formula; case; method; remark; C_Q(⁶⁷Zn) [MHz]
non-crystalline InGaZnO₄ formed by cooling at 270 kelvin per picosecond; "Zn atom (bonded to 5 O; 3.80 Å from the defect) at an O vacancy holding two H (charge 0; as two H on metals; the missing O was bonded to 2 In and 2 Ga; nearest metals Ga at 1.8 Å, In at 2.1 Å, Ga at 2.4 Å, In at 2.5 Å and In at 3.6 Å)"; HSE06 on r2SCAN geometries; "such values missed their lab check; a learned potential made the glass"; 9.2
amorphous oxide with a metal composition of In:Ga:Zn = 1:1:2; Zn atom (bonded to 4 O at 1.95 to 2.00 Å), defect-free, melt-quenched sample 6; HSE06 on r2SCAN geometries; "such values missed their lab check; a learned potential made the glass"; -6.1